DFT results

At the ωB97M-V/SMD//B3LYP-D4 with no outer waters and a literature proton hydration energy level, the aqueous equilibrium [Pb(C3H3O4)(H2O)3]⁺ ⇌ [Pb(C3H2O4)(H2O)3] + H⁺ (ligand, in any protonation state: malonate) (remark: this method missed its lab check; the method's mean absolute error on like measurements is 4.1 log units) shows a pKa at 25 °C of 3.0 and a standard Gibbs energy of reaction at 25 °C of 16.8 kJ/mol.